| formula | case | theory | remark | initial-state O 1s binding energy relative to the average for oxygen in the defect-free film [eV] | change in the atom's initial-state O 1s binding energy on introducing the defect [eV] |
|---|---|---|---|---|---|
| a-InGaZnO4 at a low density of 5.53 g/cm³ | O atom (bonded to 1 In, 1 Ga and 2 Zn; 2.73 Å from the defect) at interstitial H (charge -1; as H on metal; nearest metals In at 2.0 Å, In at 2.0 Å, Zn at 2.4 Å, Zn at 2.9 Å and In at 3.1 Å) | DFT (r2SCAN) | not checked against measurements; a learned potential made the glass; usually not the lowest form at this charge; without the cell's charged background, about 0.2 eV higher per unit of positive charge; with the core hole its sign may differ | 0.02 | -0.06 |